Computed values

Q: What does r2SCAN give for TiNiIrGa in I-4m2?
A: The elastic constant (C11) is 269 GPa, the elastic constant (C12) is 194 GPa, the elastic constant (C13) is 175 GPa, the elastic constant (C33) is 321 GPa, the elastic constant (C44) is 100 GPa and the elastic constant (C66) is 156 GPa.

Task: estimate the r2SCAN result for cubic KSbF<sub>6</sub> in Ia-3.
Answer: elastic constant (C11) 27.8 GPa, elastic constant (C12) 15.9 GPa and elastic constant (C44) 11.3 GPa

Task: estimate the r2SCAN result for orthorhombic KErMo<sub>2</sub>O<sub>8</sub> in Pbcn.
Answer: elastic constant (C11) 114 GPa, elastic constant (C12) 22.0 GPa, elastic constant (C13) 28.4 GPa, elastic constant (C22) 35.8 GPa, elastic constant (C23) 25.3 GPa and elastic constant (C33) 73.9 GPa

Q: What does r²SCAN+rVV10 give for monoclinic KGdSiS<sub>4</sub> in P2<sub>1</sub>?
A: The elastic constant (C46) is -0.4 GPa.

Q: What does r²SCAN+rVV10 give for Sn5Se4S in C2/m?
A: The elastic constant (C44) is 28.2 GPa, the elastic constant (C55) is 40.5 GPa, the elastic constant (C66) is 58.3 GPa, the elastic constant (C15) is -8.5 GPa, the elastic constant (C25) is -18.3 GPa and the elastic constant (C35) is 26.7 GPa.

Q: What does r²SCAN+rVV10 give for KAuI4 in P21/c?
A: The elastic constant (C46) is 0.8 GPa.

Q: What does r2SCAN give for cubic YScNi<sub>4</sub> in F-43m?
A: The elastic constant (C11) is 198 GPa, the elastic constant (C12) is 112 GPa and the elastic constant (C44) is 68.0 GPa.

Task: estimate the r2SCAN result for tetragonal BaY<sub>2</sub>Zn<sub>3</sub> in P4/mmm.
Answer: elastic constant (C11) 69.2 GPa, elastic constant (C12) 32.1 GPa, elastic constant (C13) 35.1 GPa, elastic constant (C33) 73.7 GPa, elastic constant (C44) 28.9 GPa and elastic constant (C66) 39.9 GPa

Task: estimate the r2SCAN result for orthorhombic NiCu<sub>5</sub>Au<sub>6</sub> in Immm.
Answer: elastic constant (C11) 211 GPa, elastic constant (C12) 155 GPa, elastic constant (C13) 121 GPa, elastic constant (C22) 170 GPa, elastic constant (C23) 157 GPa and elastic constant (C33) 211 GPa

Q: What does r2SCAN give for monoclinic NiPtSb<sub>4</sub> in P2/m?
A: The elastic constant (C11) is 145 GPa, the elastic constant (C12) is 92.4 GPa, the elastic constant (C13) is 66.3 GPa, the elastic constant (C22) is 154 GPa, the elastic constant (C23) is 47.3 GPa and the elastic constant (C33) is 217 GPa.

Task: estimate the r2SCAN result for orthorhombic BaMg<sub>5</sub>Ge<sub>2</sub> in Immm.
Answer: elastic constant (C11) 88.7 GPa, elastic constant (C12) 18.6 GPa, elastic constant (C13) 24.1 GPa, elastic constant (C22) 96.9 GPa, elastic constant (C23) 17.7 GPa and elastic constant (C33) 91.5 GPa

Q: What does r²SCAN+rVV10 give for wurtz-stannite Ag<sub>2</sub>CdSnS<sub>4</sub>?
A: The elastic constant (C11) is 76.3 GPa, the elastic constant (C12) is 47.9 GPa, the elastic constant (C13) is 43.6 GPa, the elastic constant (C22) is 75.5 GPa, the elastic constant (C23) is 50.5 GPa and the elastic constant (C33) is 95.1 GPa.

Q: What does r2SCAN give for monoclinic LaTa<sub>3</sub>O<sub>9</sub> in P2<sub>1</sub>/m?
A: The elastic constant (C46) is -2.1 GPa.

Q: What does r2SCAN give for SrSn4 in Cmcm?
A: The elastic constant (C44) is 12.0 GPa, the elastic constant (C55) is 20.7 GPa and the elastic constant (C66) is 22.3 GPa.

Q: What does r2SCAN give for tetragonal MoNi<sub>12</sub>Sn<sub>3</sub> in P4/mmm?
A: The elastic constant (C11) is 289 GPa, the elastic constant (C12) is 152 GPa, the elastic constant (C13) is 156 GPa, the elastic constant (C33) is 281 GPa, the elastic constant (C44) is 106 GPa and the elastic constant (C66) is 107 GPa.

Q: What does r2SCAN give for triclinic Li<sub>7</sub>Nb<sub>12</sub>O<sub>24</sub> in P-1?
A: The elastic constant (C24) is 0.2 GPa, the elastic constant (C25) is 0.4 GPa, the elastic constant (C26) is 0.0 GPa, the elastic constant (C34) is 0.1 GPa, the elastic constant (C35) is -1.6 GPa and the elastic constant (C36) is 0.0 GPa.